Q: What does r2SCAN meta-GGA give for MgCuAs [F-43m]?
A: The magnetic moment is 0.00 μB/atom.

Task: estimate the r2SCAN meta-GGA result for Na3 O8 Sc1 V2 [P3̄, No. 147].
Answer: magnetic moment 0.00 μB/atom